Simulation summary

Sc4Ru5In intermetallic [P4/mmm] by r²SCAN → mean interband ε2 from 800 to 2500 nm 22
lanthanum germanide La7Ge3 [P6_3mc] by r²SCAN → states at the Fermi level per eV per atom of its element (La 5d) 0.50, states at the Fermi level per eV per atom of its element (La 4f) 0.043, states at the Fermi level per eV per atom of its element (Ge 4s) 0.007, states at the Fermi level per eV per atom of its element (Ge 4p) 0.083
Zr2AuIn intermetallic [I4/mmm] by r²SCAN → states at Fermi level with spin-orbit coupling 0.71 per eV per atom
Ca3PdAs2 [Pnma] by r²SCAN → volume 24.1 Å³/atom
Hg3GaAsSCl4 [P63mc] by r2SCAN+rVV10 → computed band gap 3.02 eV
MgNi11 [C2/m] by r²SCAN → log moment slope with log volume 0.94, hydrostatic bulk modulus 191 GPa
In15Bi [P-6m2] by r²SCAN → density 7.44 g/cm³
SrEuAg2Sb2 [P-3m1] by r2SCAN+rVV10 → sizes of spin moments (with spin-orbit coupling, Eu) 6.87 μB
BaSn5 intermetallic [P6/mmm] by r²SCAN → shear modulus 14.2 GPa, Young's modulus 37.9 GPa, Poisson ratio 0.34, density 6.66 g/cm³, hydrostatic bulk modulus 37.9 GPa, universal anisotropy index 2.1
MgSn2 intermetallic [R-3m] by r²SCAN → volume 27.6 Å³/atom
rubidium lead oxide Rb4PbO3 [Pbca] by r²SCAN → electron mass (along a) 0.71 m_e, electron mass (along c) 1.1 m_e, electron mass (along b) 1.1 m_e
strontium antimonide Sr3Sb [Pnma] by r2SCAN+rVV10 → nearest neighbours (Sr–Sb) 3.34 Å